Computed values

| crystal | symmetry | case | functional | remark | result |
|---|---|---|---|---|---|
| indium gallium oxide (amorphous, 3 In per 1 Ga) | - | O atom (bonded to 3 In; 3.13 Å from the defect) at an O vacancy holding one H (charge +1; as H on metal; the missing O was bonded to 2 In and 2 Ga; nearest metals Ga at 2.0 Å, In at 2.1 Å, Ga at 2.3 Å, In at 2.7 Å and Ga at 3.3 Å) | r²SCAN | not checked against measurements; a learned potential made the glass; without the cell's charged background, about 0.2 eV higher per unit of positive charge; with the core hole its sign may differ | initial-state O 1s core-level binding energy shift relative to the O average in the defect-free film -0.09 eV; initial-state ΔBE(O 1s) vs. the same atom without the defect -0.01 eV |
| amorphous In-Ga-Zn oxide (In:Ga:Zn = 1:3:2) | - | O atom (of a hydroxyl; neighbours Ga at 1.97 Å (which has 4 O), Zn at 2.00 Å (4 O), Zn at 2.08 Å (4 O); H at 1.013 Å; 1.01 Å from the defect) at interstitial H (charge +1; as a hydroxyl; nearest metals Ga at 2.5 Å, Zn at 2.6 Å, Zn at 2.6 Å, Zn at 2.7 Å and Zn at 2.7 Å), 1 eV broadening, energy scale calibrated to ZnO's measured peak | r²SCAN with half a core hole | not checked against measurements; a learned potential made the glass | O K-edge XAS peak cross-section (1st of 3 peaks) 1.05 Mb; O K-edge XAS peak cross-section (peak 2 of 3) 1.29 Mb; O K-edge absorption cross section at the 3rd of 3 peaks 0.69 Mb |
| LaRhGe2 | Cmcm, No. 63 | structure optimized with r2SCAN, axes chosen so that b > a > c | LAK + Boltzmann transport with a constant mean free path | not checked against measurements | three-axis average of the transverse orbital MR at a field-mean free path product of 100 T nm 2.1 %; three-axis average of the transverse orbital MR at a field-mean free path product of 1000 T nm 45 %; longitudinal orbital MR (three-axis average, field × mean free path = 100 T nm) 0.91 %; longitudinal orbital MR (three-axis average, field × mean free path = 1000 T nm) 21 % |
| Si(100)-(2×1), with one H on each dimer atom | - | Br atom (bonded to Si of the surface; one of 2 alike) of reacted Br2 (split into 2 × Br (on Si)), coverage 0.85 per nm² | PBEsol ΔSCF on r²SCAN+rVV10 geometries | not checked against measurements; other products may be lower | BE(Br 3d5/2) − BE(Br 3d5/2, Br bonded to Br in Br2 gas) -3.43 eV |
| substitutional tungsten impurity on a host site 4.0 Å below the stepped (321) face of molybdenum | - | - | rev-vdW-DF2 | - | Δz of W from the topmost clean-surface atoms (positive outward) -4.00 angstrom; off-site relaxation distance of tungsten 0.00 angstrom; closest tungsten–molybdenum contact distance 2.72 angstrom; QTAIM charge of W -0.14 e; max. host atom displacement 0.01 angstrom |
| Si-N cleavage reaction in silicon nitride wet etching by aqueous OH⁻ (model cluster SiF3-NHSiH3) | - | plus 3 explicit H2O, etchant conc. 1 M, proceeding associatively | PBE0-D3(BJ)/SMD//B3LYP-D4 | this method missed its lab check; in ωB97M-V/SMD it lies below a neighboring minimum, so is no barrier from that side | G_rel of the 3rd TS (H transfer, T = 25 °C, zero at separated reactants) -22.9 kJ/mol |
| atomic aluminum adsorbed as a layer on Pt(111) | - | slab cell with a surface area of 1.29 nm² | optB88-vdW//rev-vdW-DF2 | not checked against measurements | mean energy of formation per adsorbate from Al(s) at 14.8 per nm² -1.08 eV; mean energy of formation per adsorbate from Al(s) at 15.5 per nm² -0.95 eV |
| MeCpH adsorbed on hydroxylated α-Al2O3(0001), with 15.3 bridging OH per nm² | - | undissociated, 0.73 molecules/nm² | ωB97M-V//r²SCAN+rVV10 | not checked against measurements | adsorption energy, negative when adsorption is favourable -0.70 eV |
| substitutional N on the O site in amorphous In-Ga-O (In:Ga = 1:1) | - | at an O site with original bond lengths of 1.88 and 1.93 Å (Ga–O) and 2.17 Å (In–O) | r²SCAN | a learned potential made the glass; not checked against measurements, and a related check on crystals missed; one site in one model | energy of reaction of ½N2 with the oxygen vacancy of charge 0 to give a filled site of charge -1 (Fermi level at the bottom of the conduction band, negative if energetically favourable) 0.29 eV; energy of reaction of ½N2 with the oxygen vacancy of charge +2 to give a filled site of charge -1 (Fermi level at the bottom of the conduction band, negative if energetically favourable) 1.42 eV |
| star-C4 adsorbed on Al/Co-terminated CoAl(110) | - | star-C4: three bare carbon atoms around a fourth | rev-vdW-DF2 | the program warned about an electronic state | smallest bond length between C of the adsorbate and Co of the surface 1.83 angstrom; smallest bond length between C of the adsorbate and Al of the surface 2.05 angstrom; r(C–C) within the adsorbate 1.48 angstrom |
| gaseous AuMe3(PMe3) | - | name: trimethyl(trimethylphosphine)gold | ωB97M-V//ωB97X-D3(BJ) | not checked against measurements; the ion is at best metastable | E(neutral) − E(anion) at the optimised anion geometry (weakly bound fragments) 1.86 eV |
| β-silicon nitride | P6_3/m, No. 176 | indium-on-silicon substitution, charge state -1, free-carrier scattering neglected, defect concentration 1 × 10²⁰ cm⁻³ | PBEsol (partly with r²SCAN force constants) + T-matrix and Boltzmann transport | the same calculation in r2SCAN missed its lab check on dopants that give free carriers; the defect's scattering is probably a little low; this method makes the pure crystal's conductivity far too high | average phonon-defect relaxation rate 1/τ at 2 THz, force-constant change only 1.3 ns⁻¹; average phonon-defect relaxation rate 1/τ at 3 THz, force-constant change only 14 ns⁻¹; average phonon-defect relaxation rate 1/τ at 4 THz, force-constant change only 27 ns⁻¹; average phonon-defect relaxation rate 1/τ at 6 THz, force-constant change only 200 ns⁻¹; average phonon-defect relaxation rate 1/τ at 8 THz, force-constant change only 170 ns⁻¹; average phonon-defect relaxation rate 1/τ at 12 THz, force-constant change only 100 ns⁻¹ |